We ran r2SCAN+rVV10 on monoclinic GePdS2Se [C2/m] (+1.5% biaxial strain in the (010) plane, other dimensions held) and found that its theoretical E_gap is 1.3 eV. When orthorhombic CaMg2S3 [Immm] is calculated with HSE06 hybrid DFT, the theoretical E_gap is 4.1 eV. We ran r2SCAN+D3(BJ)-ATM+SOC on C12H24N2Se2 [P-1] and found that its theoretical E_gap is 1.7 eV. We ran mBEEF on tetragonal Co3V [I4/mmm] (on the lattice of VPd3) and found that its theoretical E_gap is 0.0 eV.